{"compound": "Mg(101̄0) on top of Cu(100), lattice match 3", "method": "r2SCAN+rVV10", "ideal work of separation [J m-2]": 2.40, "minimum interfacial distance [Å]": 2.50, "contact potential difference (CPD) [eV]": -0.949}